At the revTPSS level, hcp Ag (P63/mmc) (started as hcp) shows a N(E) within ~0.2 eV of EF of 0.289 states/eV per atom and an average vF of 12.87 10⁵ m/s. At the WC level, a sheet of ordered NbSe0.5Te1.5 (uniaxial Δa/a0 = +0.8%, with a the shortest lattice vector) shows a N(E) within ~0.2 eV of EF of 0.897 states/eV per atom. At the GGA-PBE level, YSc (P-6m2) (+0.75% uniaxial strain along [0001]) shows a N(E) within ~0.2 eV of EF of 1.937 states/eV per atom and an average vF of 2.540 10⁵ m/s. At the GGA-PBEsol level, Ni2InSb (P21) (at 9 GPa) shows a N(E) within ~0.2 eV of EF of 0.419 states/eV per atom. According to LDA, FeCoB2 (I-4m2) (+2% uniaxial strain along [100]) has a N(E) within ~0.2 eV of EF of 0.607 states/eV per atom, a spin polarization around the Fermi energy of -44.73 % and a largest atomic spin magnetic moment of 1.504 Bohr magnetons. According to GGA-PBEsol, Li4CoCuIn2 (R3m) (under biaxial strain of +1.5% in the (11-20) plane, other dimensions fixed) has a N(E) within ~0.2 eV of EF of 0.552 states/eV per atom, a spin polarization around the Fermi energy of -22.79 %, a largest atomic spin magnetic moment of 0.452 Bohr magnetons, an energy difference ΔE with respect to the unstrained lattice of 2.858 meV/atom and a ⟨σ∥⟩ (tension positive) of 1.993 GPa. At the LDA (VWN) level, TlAgSe (P4/mmm) (at 15 GPa) shows a N(E) within ~0.2 eV of EF of 0.398 states/eV per atom. At the revTPSS level, hcp Ta (P63/mmc) shows a N(E) within ~0.2 eV of EF of 1.239 states/eV per atom. According to GGA-PBEsol, TiFeO3 (R3c) (at 5 GPa) (remark: doubtful) has a N(E) within ~0.2 eV of EF of 0.376 states/eV per atom and a spin polarization around the Fermi energy of -99.92 %. At the r2SCAN+rVV10 level, Ag3In3SnSb (Pm) (-1.2% biaxial strain parallel to (010)) shows a N(E) within ~0.2 eV of EF of 0.353 states/eV per atom. At the r2SCAN+rVV10 level, 1T-NiTe2 (P-3m1) (-0.75% biaxial strain parallel to (10-10)) shows a N(E) within ~0.2 eV of EF of 0.495 states/eV per atom and an average vF of 6.287 10⁵ m/s. At the WC+SOC level, face-centered cubic Ni shows a N(E) within ~0.2 eV of EF of 1.636 states/eV per atom, an average vF of 2.811 10⁵ m/s and a largest atomic spin magnetic moment of 0.599 Bohr magnetons. As measured, it has an ordered moment of 0.6 μB (fcc, for Ni, 0 K, neutron diffraction). At the GGA-PBEsol level, BaPb (Cmcm) (+1.6% biaxial strain parallel to (001)) shows a N(E) within ~0.2 eV of EF of 0.454 states/eV per atom, an energy difference ΔE with respect to the unstrained lattice of 3.550 meV/atom and a ⟨σ∥⟩ (tension positive) of 0.846 GPa. According to LDA+U, T′-phase La2CuO4 (at 2 GPa) (remark: doubtful) has a N(E) within ~0.2 eV of EF of 0.156 states/eV per atom. According to LDA, CsGaO2 (P4/mmm) has a N(E) within ~0.2 eV of EF of 0.222 states/eV per atom and an average vF of 3.125 10⁵ m/s. At the LDA level, AlBP2 (Pmma) shows a N(E) within ~0.2 eV of EF of 0.037 states/eV per atom. According to GGA-PBEsol, TaWNi6 (P-6m2) (-0.8% biaxial strain parallel to (0001)) has a N(E) within ~0.2 eV of EF of 0.562 states/eV per atom, an energy difference ΔE with respect to the unstrained lattice of 2.463 meV/atom and a ⟨σ∥⟩ (tension positive) of -4.353 GPa. At the LDA level, TaWCo6 (P-6m2) (-0.75% biaxial strain in the (0001) plane) shows a N(E) within ~0.2 eV of EF of 0.934 states/eV per atom, an energy difference ΔE with respect to the unstrained lattice of 2.636 meV/atom and a ⟨σ∥⟩ (tension positive) of -4.880 GPa. According to GGA-PBE, B2 OsSi has a N(E) within ~0.2 eV of EF of 0.145 states/eV per atom and a relative energy vs. the P213 polymorph of 15.37 meV/atom. According to rSCAN, CsYNi4As4 (C2/m) has a N(E) within ~0.2 eV of EF of 0.589 states/eV per atom. According to GGA-PBE, a sheet of NiFI has a N(E) within ~0.2 eV of EF of 0.361 states/eV per atom, a spin polarization around the Fermi energy of -31.74 % and a largest atomic spin magnetic moment of 1.345 Bohr magnetons. At the LDA (VWN) level, RhAl2 (Fm-3m) shows a N(E) within ~0.2 eV of EF of 0.476 states/eV per atom and an average vF of 8.056 10⁵ m/s. At the PBE+D3(BJ) level, ordered GeS0.5Se1.5 (P3m1) (in the unit cell of Ti2SSe3) shows a N(E) within ~0.2 eV of EF of 0.239 states/eV per atom. According to optB88-vdW, Hf5C2N3 (R-3m) (+2.4% biaxial strain in the (0001) plane, other dimensions held) has a N(E) within ~0.2 eV of EF of 0.237 states/eV per atom.